Calculated properties

formula; space group; system; theory; remark; result
Pt2Cu; Cmcm; -; SevenNet-l3i5 (machine-learned potential); -; ΔH_f -0.1 eV atom⁻¹
Ba4Nb2O9; P63/m; -; N12; -; ΔH_f -2.9 eV atom⁻¹
TiMoAl2; Imm2; (0 1 0)-oriented surface, 6.3 Å slab; HSE03; -; work function φ 4.3 eV
Rb3K2AgSb2; R-3m; neutral Rb vacancy (next to 6 K, 2 Rb and 6 Sb), 32-atom cell, from the pure elements; MACE-MPA-0 (machine-learned potential); -; formation energy E_f 0.3 eV
ScMnPt2; I4/mmm; (1 0 0)-oriented surface, 6.1 Å slab; r2SCAN; -; "electronic density of states near the Fermi level (within about 0.2 eV) 0.531 states/eV per atom; spin polarization near E_F -11.86 %; maximum site-projected spin moment 4.481 Bohr magnetons"
MoCoNi2; I4/mmm; (100) surface, 8.7 Å film; mBEEF; -; electronic density of states near the Fermi level (within about 0.2 eV) 1.108 states/eV per atom
Sc5Fe2Cu; Fmmm; Li_Cu defect, 1 out of 4; HSE06; -; substitution energy 0.5 eV
ScHfN2; P4/mmm; -; r2SCAN; -; "electronic density of states near the Fermi level (within about 0.2 eV) 0.205 states/eV per atom; ⟨v_F⟩ 9.356 10⁵ m/s"
Ti3Ir2CuGaAl2; Amm2; neutral Ti_Ir defect, 27 atoms per supercell; LDA; -; electronic density of states near the Fermi level (within about 0.4 eV) 0.610 states/eV per atom
antarcticite (CaH12O6Cl2); -; neutral H_i defect, 42 atoms per supercell, pure elements as reference; SevenNet-l3i5 (machine-learned potential); doubtful: the cell's symmetry or starting geometry may have kept it from a lower structure; formation energy E_f 0.8 eV
LiVSi2O6 pyroxene; -; -; PBEsol; -; magnetic moment per atom 0.2 μ_B/atom
Y2PdGe; P21/m; (010) surface, 12.8 Å film; r2SCAN; -; "mean nearest-neighbor separation 2.804 Å; slab thickness between the outermost nuclei 10.81 Å; minimum distance between any two atoms 2.760 Å"
Ti3Zn3N; Fd-3m; Hf substituting for Ti, 1 in 12; MACE-MPA-0 (machine-learned potential); -; substitution energy 0.2 eV
TiSnTaSe6; P3m1; Al substituting for Sn, 1 in 4; PET-OMat-S (machine-learned potential); doubtful: it includes the strain energy of another functional's geometry; substitution energy -1.2 eV
YScO2; R-3m; Bi_Sc defect, 1 out of 7; HSE06; doubtful: the moment doesn't fit the electron count, so bands are partly filled on this k-mesh; "total magnetic moment per cell 1 Bohr magnetons; maximum site-projected spin moment 0.083 Bohr magnetons"
Ta2Nb3C2N3; P3m1; neutral C_i defect, 40 atoms per supercell; LDA; -; electronic density of states near the Fermi level (within about 0.4 eV) 0.304 states/eV per atom